Computed values

According to r2SCAN+rVV10, the reaction B2H6 → H* + B2H5* (dissociative adsorption) on adsorbate-free Cu(111) (A = 0.88 nm² per surface cell) has a d(B–H) at the TS (bond cleaved) of 1.59 Å and a lower bound on the magnitude of the imaginary frequency at the transition state of 600 cm-1.